TiGe3C4 [#156]
functional: DFT-PBEsol
theoretical direct band gap: 1.521 eV